compound & symmetry & system & theory & nearest-neighbour Ta–P distance, charge state -1 [Å] & Ta displacement from the ideal lattice site, charge state -1 [Å] \\
\hline
AlGa$_3$P$_4$ & P$\bar{4}$3m & Ta atom occupying a Ga lattice site, an ordered alloy & DD-RSH-CAM & 2.43 & 0.08 \\